Computed values

- 4H-carborundum, Sc-O pair (Sc_Si–Oᵢ), 4H polytype, charge 0, spin 1/2, on the quasi-cubic site of Si, about Cs symmetry, nucleus: C with 3 Si at 1.82 to 1.84 Å and 1 Sc at 2.11 Å, 3.18 Å from the atom with the most spin: r2SCAN on HSE06 geometries (remark: in a test radical the isotropic part was over 25% off the all-electron value) ¹³C Fermi contact term a 7.47 MHz, ¹³C anisotropic hyperfine parameter b (A∥ = a + 2b) 3.67 MHz
- amorphous multicomponent oxide with In, Ga and Zn cations in a mole ratio of 1:4:1, Ga atom (with a share of the trapped electrons; neighbours O at 1.94, 1.94, 1.95 and 2.22 Å; nearest metal Ga at 2.42 Å; 1.72 Å from the defect) at an O vacancy (charge 0; the missing O was bonded to 3 Ga; nearest metals Ga at 1.2 Å, Ga at 1.7 Å, Ga at 3.0 Å, Zn at 3.1 Å and Ga at 3.5 Å): HSE06 ΔSCF on r2SCAN geometries (remark: not checked against measurements; a learned potential made the glass) ΔEB(Ga 2p) with respect to the pristine-film Ga average -0.74 eV
- gas-phase insertion NbH3Cp2 + SiCl2 → NbH2(SiHCl2)Cp2: PW6B95-D3(BJ)//ωB97X-D3(BJ) (remark: the same calculation in ωB97M-V missed its lab check on activation energies) enthalpy of the singlet transition state relative to the separated reactants at 298 K -54.5 kJ mol⁻¹
- wurtzite AlN [P63mc], As on Al's site, charge -1, 1 unpaired electron, no free-carrier scattering, 1e20 defects/cm³, 300 K, relaxation-time approximation: HSE06 (partly with r2SCAN force constants) + T-matrix and Boltzmann transport (remark: the same calculation in r2SCAN missed its lab check on dopants that give free carriers; the defect's scattering is probably a little low; leaves out scattering by the defect's spin or reorientation; from a small supercell, whose images affect the defect strongly) frequency below which phonons carry 50% of the heat 4.3 THz, phonon MFP at 50% thermal conductivity accumulation 64 nm
- Si₂N₂O (disilicon dinitride oxide), struck Si lattice atom, in sinoite (c < b < a), an atom bonded to 3 N and 1 O in a 200-atom cell at 0 K, recoiling along [-1 -0.34 0.94], 36° off-bond, 0.9 Å from the N atom 3.8 Å ahead: r2SCAN molecular dynamics maximum displacement of the primary knock-on atom after a recoil of 11.9 eV 1.01 Å, maximum displacement of the primary knock-on atom after a recoil of 17.2 eV 1.56 Å, maximum displacement of the primary knock-on atom after a recoil of 20.6 eV 2.60 Å, maximum displacement of the primary knock-on atom after a recoil of 24.8 eV 3.13 Å, maximum displacement of the primary knock-on atom after a recoil of 29.7 eV 4.13 Å, maximum displacement of the primary knock-on atom after a recoil of 32.6 eV 5.71 Å
- clean (101̄0) surface of β-Si₃N₄, Cl atom (bonded to Si; one of 3 alike) of intact adsorbed SiCl4, coverage 0.76 × 10¹⁴ cm⁻²: r2SCAN ΔSCF on r2SCAN+rVV10 geometries (remark: not checked against measurements; at best metastable, as a reacted form is lower) EB(Cl 2p3/2) − EB(Cl 2p3/2, Cl bonded to Si in SiCl₄ gas) 0.04 eV, initial-state component of the Cl 2p3/2 binding energy shift with respect to Cl bound to Si in gaseous SiCl₄ 1.08 eV, final-state relaxation contribution to the Cl 2p3/2 chemical shift from chlorine bonded to silicon in the free SiCl₄ molecule -1.04 eV
- gaseous GaMe2(SiMe3), name: dimethyl(trimethylsilyl)gallium: binary-encounter-Bethe (BEB) theory on G0W0 levels//ωB97X-D3(BJ) (remark: not checked against measurements) incident electron energy at maximum ionization cross section 68 eV
- hydroxylated α-Al2O3(1-102), with 4.1 terminal OH and 4.1 bridging OH per nm², surface Al atom (bonded to 5 O, and to O of the adsorbate; 1.6 Å below the adsorbate-free surface's top heavy atom) beside intact adsorbed EtOH, coverage 0.82 per nm²: r2SCAN ΔSCF on r2SCAN+rVV10 geometries (remark: its calibration, in a metal, may not carry over) Al 2p3/2 core-level binding energy (CLBE, from the surface's pre-adsorption vacuum level, aligned to one measured peak) 79.23 eV
- Ga₂O₃ in the amorphous phase, O atom (bonded to 3 Ga at 1.86 to 1.90 Å) (the higher in coupling of 2 such), pristine, quenched model 8: LAK on r2SCAN geometries (remark: such values missed their lab check; a learned potential made the glass) C_Q (e²qQ/h) of ¹⁷O 5.61 MHz
- diffusion of the pair of substitutional P and a vacancy on Si sites along the coincidence interface of tetragonal MoSi2(110) with N-terminated TiN(111), domain-matched at 4:9 surface unit cells, 0.1° twist, TiN carrying strains of 0.9% and 0.6%: RPBE (remark: the same calculation in r2SCAN missed its lab check; an idealized interface) energy barrier to migration along [1̄11] 1.88 eV, in-plane migration barrier perpendicular to [1̄11] 1.88 eV, lowest-direction migration energy relative to bulk 1.11 eV, migration barrier in the easiest direction minus the bulk's, plus the segregation energy -0.07 eV
- gaseous GaH2F, name: fluorodihydridogallium: binary-encounter-Bethe (BEB) theory on G0W0 levels//ωB97X-D3(BJ) (remark: not checked against measurements) kiz (Maxwellian, Te = 2 eV) 4.7e-17 m³/s, kiz (Maxwellian, Te = 3 eV) 5.4e-16 m³/s, kiz (Maxwellian, Te = 5 eV) 4.4e-15 m³/s, kiz (Maxwellian, Te = 10 eV) 2.7e-14 m³/s
- amorphous multicomponent oxide with In, Ga and Zn cations in a mole ratio of 1:3:6, Zn atom (bonded to 4 O; 2.86 Å from the defect) at an O vacancy (charge +2; the missing O was bonded to 1 Ga and 2 Zn; nearest metals Zn at 2.3 Å, Zn at 2.4 Å, Zn at 2.9 Å, Ga at 3.0 Å and Ga at 3.1 Å): DFT (r2SCAN) (remark: not checked against measurements; a learned potential made the glass; includes a lasting rearrangement of the glass; without the cell's charged background, about 0.2 eV higher per unit of positive charge; with the core hole its sign may differ) initial-state contribution to the Zn 1s binding energy shift from the average over Zn atoms in the defect-free film -0.07 eV, ΔEB(Zn 1s, initial state) with respect to the same site in the defect-free cell 0.22 eV